First-principles data

MnSb2 (space group No. 205) / HSE / net magnetization 1.0 μB per atom
Rh2CoRu5Ni4 (space group Cm) / r²SCAN / net magnetization 0.5 μB per atom
PrAu2Si2(100) (space group No. 139), 8.5 Å thick film / GGA-PBEsol / net magnetization 0.5 μB per atom
FeAgPd5Cu2 (space group No. 42) / GGA-PBEsol / net magnetization 0.5 μB per atom
Ti3Co3RuAl (space group No. 20) / r²SCAN / net magnetization 0.3 μB per atom
AgNiO2, (001) film, about 7 Å thick (on the ordered crystal's own axes), with Na for the outermost Ag / r²SCAN / net magnetization 0.2 μB per atom
RbCrI3 (space group No. 12) / HSE12 / net magnetization 0.8 μB per atom
NaNiO2(010) (space group No. 59), 6.8 Å thick film / r²SCAN / net magnetization 0.2 μB per atom